Simulation summary

[RPBE//rev-vdW-DF2] RuCl2(CO) on the (0001) surface of ruthenium precovered with 9.8 oxygen atoms per nm², 1.02 nm² cell (remark: the same calculation in rev-vdW-DF2 missed its lab check on clean surfaces; the layer rearranges into a higher form than its reference, and a lower one may exist): E_form (ref. Ru(s), CH4(g), H2O(g), HCl(g), H2(g)) = 2.71 eV
[one-shot HSE06 on r2SCAN+rVV10 orbitals and geometries] freestanding (111)-oriented monoclinic HfO2 (P21/c) thin film with a thickness of 5 cation layers, with 4 HF taken up on each face per 49 Å² cell (remark: not checked against measurements): surface formation energy (mean of both faces, relative to the crystal and free HF at 0 K) = -0.78 J/m2, energy measured from the monoclinic (P21/c) bulk and a reservoir of free HF at 0 K = -235.5 meV per cation, adsorption energy per HF relative to the bare film (negative if favorable) = -1.613 eV
[HSE06] β-Ga2O3 (C2/m), C on O's site next to interstitial H, charge 0, spin 1/2, on the O site with 3 Ga at a mean 1.91 Å, about Cs symmetry, nucleus: Ga with 3 O at 1.84 to 1.88 Å and 1 C at 1.91 Å, 1.91 Å from the atom with the most spin (remark: this charge is never the stable one; the isotropic part lacks core polarization): gallium-69 hyperfine parameter along the principal axis of weakest coupling = -141 MHz, ⁶⁹Ga principal hyperfine coupling constant (second largest in magnitude) = -149 MHz, largest-magnitude principal value of the ⁶⁹Ga hyperfine tensor = -153 MHz
[PBEsol on r2SCAN geometries] CMo (P-6m2), Al diffusing by the vacancy mechanism, on Mo's site, paired with a vacancy of Mo (remark: not checked against measurements; activation energies built on it missed their lab check): migration energy in the (001) plane = 2.78 eV, upper bound on the migration barrier for three-dimensional diffusion = 3.51 eV, E_saddle,max (solute hops) − E_min (solute–vacancy pair) = 1.06 eV
[rev-vdW-DF2] decomposition of surface-bound CH2CCH to surface-bound CHCCH and hydrogen adatom on Cu(111) (remark: this method missed its lab check): E_a from the adsorbed reactant = 1.34 eV
[ωB97X-D3(BJ)] the gas-phase abstraction PtF6 + H → PtF5 + HF: reacting Pt-F bond length in reactant 1 = 1.82 Å, MBO(Pt–F) for the reacting bond in the first reactant = 0.93, first reactant's Hirshfeld charge on platinum = 1.05 e
[PBEsol (partly with r2SCAN force constants) + T-matrix and Boltzmann transport] zinc-blende AsIn (F-43m), substitutional C impurity at the As site (CAs), charge -1, no free-carrier scattering, 1e20 defects/cm³ (remark: the same calculation in r2SCAN missed its lab check on dopants that give free carriers; the host's gap nearly or wholly closes in this functional): average phonon-defect scattering rate at 0.5 THz due to the mass difference only = 0.022 ns⁻¹, average phonon-defect scattering rate at 1 THz due to the mass difference only = 0.50 ns⁻¹, average phonon-defect scattering rate at 1.5 THz due to the mass difference only = 7.2 ns⁻¹, average phonon-defect scattering rate at 2 THz due to the mass difference only = 9.5 ns⁻¹
[LC-ωPBE-D3(BJ)/SMD//B3LYP-D4] aqueous In-P scission with OH⁻ as the etching species (In(OH)2(H2O)-PH2 cluster for InP), 3 further explicit waters, etchant at 1 mol/L, hydrolysis (remark: this method missed its lab check; the metal has fewer neighbors than in many solids, so may react far more easily than its film; the metal may hold too few waters; ωB97M-V's barriers on metals are below measured ones): overall free-energy barrier ΔG‡ (25 °C, largest climb from the reactants or any earlier minimum) = 115.9 kJ mol⁻¹, decadic logarithm of the Eyring–Polanyi rate per bond in s⁻¹ at 25 °C with etchant at 1 mol dm⁻³ = -7.5
[LDA] rutile-structured TiO2, (111) film strained 25% of the way to the lattice of SnO2, space group C2/c (remark: not checked against measurements; its symmetry isn't settled): computed band gap E_g = 1.84 eV
[r2SCAN on HSE06 geometries] diamond cubic Si (Fd-3m), In on Si's site next to In on Si's site, charge -1, spin 1/2, about D3d symmetry, nucleus: Si with 4 Si at 2.34 to 2.36 Å, 7.55 Å from the atom with the most spin, mean of 6 alike (remark: the isotropic part lacks core polarization): isotropic hyperfine interaction with the ²⁹Si nucleus = -5.53 MHz, anisotropic ²⁹Si hyperfine constant b (A∥ = a + 2b) = -1.07 MHz
[r²SCAN] a-InGaZnO4 (cooling rate 3 K/ps), In atom (neighbours O at 2.03, 2.17, 2.20, 2.28 and 2.42 Å; H at 1.80 Å; nearest metal Ga at 2.96 Å; 1.8 Å from the defect) at interstitial H (charge -1; as H on metal; nearest metals In at 1.8 Å, Zn at 1.9 Å, Zn at 2.1 Å, Zn at 2.3 Å and In at 3.2 Å) (remark: not checked against measurements; a learned potential made the glass; usually not the lowest form at this charge; includes a lasting rearrangement of the glass; without the cell's charged background, about 0.2 eV higher per unit of positive charge; with the core hole its sign may differ): In 1s binding energy shift without final-state effects, relative to the In average in the defect-free film = -0.18 eV, defect-induced initial-state shift in the In 1s binding energy of the same atom = -0.14 eV
[HSE06] oxygen vacancy in amorphous gallium–zinc oxide (Ga:Zn atomic ratio 1:5), mean over 4 sites with 2 Ga + 1 Zn around the O site, Fermi level at the conduction band minimum, against ½O2 (remark: a learned potential made the glass; not checked against measurements): energy required to form the defect in charge state 0 = 3.56 eV
[r2SCAN+rVV10] zinc atom replacing molybdenum in a free-standing 2H-MoSe2 monolayer (remark: such values missed their lab check): (-2/-1) charge transition level above the VBM = 1.86 eV, (-2/-1) charge transition level below the CBM = -0.29 eV, ε(-1/-2) − E_vac = -3.72 eV
[HSE06] NiAs-type CuSn (remark: not checked against measurements): G/A (ballistic) across (0001) = 0.811 ×10¹⁵ S/m², G/A (ballistic) across (10-10) = 0.850 ×10¹⁵ S/m², G/A (ballistic) across (11-20) = 0.852 ×10¹⁵ S/m², G/A (ballistic) across (10-11) = 0.823 ×10¹⁵ S/m², average Sharvin conductance per unit area over all plane orientations = 0.823 ×10¹⁵ S/m²
[r2SCAN+rVV10] wurtzite GaN with Zn on 25% of the cation sites and Zr on 25% of the cation sites, stress-free, one quasi-random Ga24Zn12Zr12N48 cell: cell volume per cation = 24.78 Å3, lattice constant ratio (c/a) = 1.566, ū (cell-averaged internal parameter) = 0.3884
[CCSD(T)//ωB97X-D3(BJ)] the gas-phase dissociation BMe(OMe)2 → B(OMe)2 + CH3 (remark: not checked against measurements): 0 K bond dissociation energy = 4.51 eV
[r2SCAN+rVV10] (101)-oriented alpha-cristobalite SiO2 with 4.9 Q3 Si-OH surface sites per nm², band of the rock of CH3 bonded to N (mixed with the antisymmetric deformation of CH3 bonded to N; the highest in wavenumber of 5 such; one mode per cell) at the reacting site after the step O-H* + SiMe2(NMe2)2 → O-SiMe(NMe2)2* + CH4, 1.6 nm² cell (remark: not checked against measurements; the product may have lower forms): IR intensity per cell from the dynamic dipole normal to the surface = 15 km/mol
[ωB97M-V//ωB97X-D3(BJ)] dissociative (e,2e) reaction of gas-phase InOBr leading to neutral InO and the Br⁺ ion (remark: not checked against measurements): reaction threshold energy from thermochemistry at 0 K = 14.25 eV
[r2SCAN+rVV10] a-Si3N4 with 4.3 NH2/nm² and 4.3 NH/nm², reaction [C5H7O2]* + TiCl4 → Cl* + [C5H7O2]TiCl3 at a full inhibitor layer of acetylacetone (enol) (bound by Hacac + NH2* → C5H7O2* + NH3; 3.4 per nm²), less one molecule per cell,, 1.16 nm² cell (remark: one patch of a glass that a learned potential made; the slab has a lower form): TS bond length of the reacting Ti–O pair = 2.12 Å, TS bond length of the reacting Cl–Si pair = 2.61 Å, TS bond length of the reacting Ti–Cl pair = 2.46 Å, TS bond length of the reacting O–Si pair = 2.15 Å
[r2SCAN+rVV10] freestanding (110)-oriented monoclinic Hf0.5Zr0.5O2 (P21/c) thin film with a thickness of 8 cation layers, Hf and Zr in alternate planes, bare (remark: the same calculation in HSE06 missed its lab check; the k-mesh can miss a band edge): bulk-based ionization potential (IP) of the surface with higher E_vac = 6.16 eV, ionization energy (IE) from the bulk VBM to the lower of the two faces' vacuum levels = 6.11 eV
[optB88-vdW//rev-vdW-DF2] SiF2I2 adsorbed on Ni/Si-terminated NiSi(111) (remark: the same calculation in rev-vdW-DF2 missed its lab check on binding energies): harmonic free energy of adsorption at 10 Pa and 200 °C = 0.65 eV, harmonic free energy of adsorption at 10 Pa and 300 °C = 0.91 eV, harmonic free energy of adsorption at 10 Pa and 400 °C = 1.17 eV
[transition-state theory with Eckart tunneling on ωB97M-V//ωB97X-D3(BJ)] reaction of TiF4 with CH3OH to form Ti(CH3O)F3 and HF in the gas phase (remark: this method missed its lab check on rates): log10 rate constant (cm3 molecule-1 s-1, 100 °C, high-P limit) = -16.3, log10 rate constant (cm3 molecule-1 s-1, 200 °C, high-P limit) = -15.7, log10 rate constant (cm3 molecule-1 s-1, 300 °C, high-P limit) = -15.3, log10 rate constant (cm3 molecule-1 s-1, 400 °C, high-P limit) = -15.0
[HSE06] α-Al2O3 (R-3c), Cl-vacancy pair (ClO–VO), in its lowest form at each charge (remark: the pair may not be bound; the supercell may bias an open shell's anisotropy; its two charges lie on unlike sites or axes; not checked against measurements): CTL (+2/+1) referenced to the valence band edge, cell volume changed hydrostatically by -1.5% = 3.472 eV, CTL (+2/+1) referenced to the valence band edge, cell volume changed hydrostatically by +1.5% = 3.621 eV, defect level E(+2/+1) − E_v, (001) biaxial strain of -2% = 3.315 eV, defect level E(+2/+1) − E_v, (001) biaxial strain of +2% = 3.573 eV, (+2/+1) charge transition level above the VBM at -1% strain under uniaxial stress along [100], most favorable defect orientation = 3.507 eV, (+2/+1) charge transition level above the VBM at +1% strain under uniaxial stress along [100], most favorable defect orientation = 3.586 eV
[r2SCAN+rVV10] pseudomorphic Al on bare θ-TaN(0001), ending in Ta, 2 monolayers (remark: the slab's magnetism may be an artefact): workfunction = 4.28 eV, min. distance, first deposited layer to substrate tantalum atoms = 2.84 Å, Bader charge q per atom, first atomic layer = 0.13 e, top-layer spin magnetic moment per atom (Hirshfeld, absolute value) = 0.00 μ_B
[r²SCAN] polar orthorhombic Hf0.5Zr0.5O2 (space group 29) with cation-site La at 18.8% and compensating O vacancies on 4.69% of the O sublattice, stress-free, one quasi-random Hf13Zr13La6O61 cell, single domain, axis 1 the long one and 3 along the polarization as counted from fluorite (remark: not checked against measurements; the polar phase is strongly distorted; functionals disagree widely): piezoelectric stress coefficient e33 = -0.55 C/m²
[r²SCAN] a-InZnO (In:Zn = 1:5), interstitial H (charge 0; as H on metal; nearest metals Zn at 1.7 Å, Zn at 1.7 Å, Zn at 2.4 Å, Zn at 2.5 Å and Zn at 2.9 Å) (remark: not checked against measurements; a learned potential made the glass; the structure isn't a minimum in HSE06; this form is never the stable one in HSE06): standard deviation of the full EPR spectrum due to In, Ga and H hyperfine splittings = 12.5 mT, standard deviation of the full EPR spectrum due to In, Ga and H hyperfine splittings excluding the largest-contributing nucleus = 5.3 mT, spin participation ratio (as a fraction of a cell of about 150 atoms) = 0.067
[HSE06] Al7InN8 (Cm), Ag at an interstitial site (Ag(i)), an ordered alloy (remark: a lower state may be missing; less sure for a partly filled d or f shell; a charge may not be stable; the host's gap may be too narrow; this method missed its lab check): (+1/+2) charge transition level above the VBM = 0.28 eV, (+1/+2) charge transition level below the CBM = 4.27 eV, (-1/+1) charge transition level above the VBM = 4.47 eV, (-1/+1) charge transition level below the CBM = 0.08 eV
[binary-encounter-Bethe (BEB) theory on Hartree-Fock orbitals with an ωB97M-V threshold] gaseous AsH2(tBu), name: (tert-butyl)arsine (remark: not checked against measurements): total electron impact ionisation cross-section at 10 eV = 0.212 Å², total electron impact ionisation cross-section at 12 eV = 0.747 Å², total electron impact ionisation cross-section at 15 eV = 2.22 Å², total electron impact ionisation cross-section at 20 eV = 5.70 Å², total electron impact ionisation cross-section at 30 eV = 10.7 Å², total electron impact ionisation cross-section at 50 eV = 14.6 Å²
[CCSD(T)//ωB97X-D3(BJ)] dissociative electron capture by gaseous TiOCl2 to give TiOCl⁻ and atomic chlorine (remark: not checked against measurements; some of this molecule's thresholds have a large triples correction): reaction threshold energy from thermochemistry at 0 K = 3.23 eV
[ωB97X-D3(BJ)] gas-phase protolysis CoCp(CO)2 + CH3OH → Co(CH3O)(CO)2 + CpH: ΔS of reaction at 1 bar and 298 K = 60.1 J/(mol K), ΔZPVE from reactants to products = -12.0 kJ mol⁻¹
[r2SCAN+rVV10//rev-vdW-DF2] the reaction CHC* → CH* + C* on Si-terminated HfSi(210) (axes b < c < a) (remark: the same calculation in rev-vdW-DF2 missed its lab check; the surface itself rearranges): E_a from the adsorbed reactant = 1.78 eV
[rev-vdW-DF2] SiCl3N(CH3)2_ads → SiCl2N(CH3)2_ads + Cl_ads on silicon-terminated CoSi2(111) (remark: not checked against measurements): energy change of the surface reaction, each species adsorbed on its own = -1.11 eV